Calculated properties

According to PET-OMat-S (machine-learned potential), a neutral Sr-on-Ba antisite (next to 8 Ba) in Ba3Sr [Fm-3m] (32-atom cell, Ba-rich) has a defect formation enthalpy ΔHf of 0.02 eV. According to GGA-PBE, a (001)-oriented surface of monoclinic scandium orthoaluminate [C2/m, No. 12] (19.2 Å thick film) has an E_vac − E_VBM of 6.06 eV. At the r²SCAN level, rhombohedral La₄Hf₃TiO₁₄ [R-3m, No. 166] shows an orientationally averaged effective hole mass (harmonic average) of 0.709 m₀ and an alloy formation enthalpy from the Fd-3m parent compounds La₂Ti₂O₇ and La₂Hf₂O₇ of 2.216 meV atom⁻¹. At the HSE level, a 2D sheet of trigonal In₂SeS [P-3m1, No. 164] (N = 2 layers) shows an electron affinity (EA) of 4.41 eV. According to PET-OMat-S (machine-learned potential), the Cd_Au defect in auricupride (AuCu₃) (sublattice concentration 1/8) has an energy of substitution of 0.53 eV. According to GGA-PBE, monoclinic YAl₅N₆ [C2/m, No. 12] has an average volume per atom of 9.7 Å3/atom. According to GGA-PBE, a (10-10) film of ZnO (about 14 Å thick, with Mg for the outermost Zn) has a mean distance to the closest neighbouring atom of 1.956 Å, a geometric thickness (center to center of the outermost atoms) of 12.26 Å and a substituent–host NN distance in the slab of 1.893 Å. At the GGA-PBE level, ZrTiO4 [P21] shows an average volume per atom of 11.0 Å3/atom. According to r²SCAN+rVV10, Al2Ge2O7 [C2/c] (remark: doubtful: it includes the strain energy of another functional's geometry) has a heat of formation of -2.57 eV atom⁻¹. At the r²SCAN+D3(BJ) level, a neutral W vacancy (site 1 of 3) in W3MoSSe7 [P3m1] (36-atom cell) (remark: doubtful: the moment doesn't fit the electron count, so bands are partly filled on this k-mesh) shows a theoretical energy gap between occupied and unoccupied states of 0.000 eV. According to r²SCAN+rVV10, a sheet of GeO [P4/nmm] (1 layer) has an orientationally averaged effective hole mass (harmonic average) of 7.993 m₀. At the DFT-LDA level, the (100) surface of ZrTiSi2 [Pmn21] (7.5 Å film) shows an electron work function of 4.00 eV. At the PBE0@PBE level, trigonal Hf₃Se₅S [P31m, No. 157] (remark: doubtful: the k-points may have missed a band edge, or a crossing of bands) shows a theoretical Eg (direct) of 2.908 eV. According to DFT-LDA, the Oᵢ⁰ defect in hexagonal molybdenum mononitride [P6₃/mmc, No. 194] (simulation box of 32 atoms) has a near-Fermi-level density of states (DOS, window half-width ≈ 0.4 eV) of 0.363 states/eV per atom. According to GGA-PBEsol, a (110)-oriented surface of tetragonal Ti₂CN [P4/mmm, No. 123] (10.6 Å thick film) has an electron work function of 3.50 eV. According to GGA-PBEsol, the V_N⁰ defect (site 4 of 8) in monoclinic SnGe₃Si₂N₈ [Pm, No. 6] (simulation box of 28 atoms) (remark: doubtful) has a total magnetic moment per cell of 0.332 μB and a max. atomic spin moment ms of 0.018 μB. At the GGA-PBEsol level, TaNbCS [Imm2] shows a transverse wave speed cT in a polycrystalline solid of 4.114 km s⁻¹ and a θD^el of 574.3 K. At the r²SCAN level, a (001)-oriented surface of B1 rubidium fluoride (5.7 Å thick film) shows an E_vac − E_VBM of 5.98 eV. At the r²SCAN+D4 level, a neutral O vacancy (4-fold site) in a sheet of HAlO2 (32-atom cell) (remark: doubtful) shows an electron affinity (EA) of 0.73 eV. According to MACE-MPA-0 (machine-learned potential), triclinic Ba₃B₆Sn₂O₁₆ [P-1, No. 2] has a Voigt–Reuss–Hill shear modulus of 31.49 GPa, a modulus of elasticity (Hill average) of 81.91 GPa, a largest normal-mode wavenumber at the simulation cell's Brillouin-zone center of 1301 cm-1, a Voigt-Reuss-Hill Poisson ratio ν_VRH of 0.301, a polycrystalline longitudinal sound velocity of 4.902 km s⁻¹ and a transverse wave speed cT in a polycrystalline solid of 2.618 km s⁻¹. According to GGA-PBEsol, the Sn_Ge⁰ defect in orthorhombic GeSiCSn [Pmn2₁, No. 31] (simulation box of 32 atoms) has a mean radial displacement of the defect's first coordination shell (positive outward) of 0.114 Å and a maximum atomic displacement in the host lattice of 0.149 Å. According to GGA-PBE, monoclinic Sc₅InN₆ [C2/m, No. 12] has an effective mass of electrons of 0.33 m₀. At the GGA-PBEsol level, the (10-10) surface of TiS [P63/mmc] (8.3 Å film) shows an electron work function of 3.95 eV. At the GGA-PBE level, the V_Ba⁰ defect in double perovskite Ba₂LuNbO₆ (simulation box of 30 atoms) shows a total magnetic moment per cell of 1.909 μB and a max. atomic spin moment ms of 0.166 μB.